DFT results

When HfSeS4 in P2/m is calculated with DFT (LDA), the calculated minimum direct band gap is 1.074 eV.

When Zn2PbSrO2S2 in No. 156 (+2.4% uniaxial strain along [11-20]) is calculated with GLLB-SC, the calculated minimum direct band gap is 3.999 eV.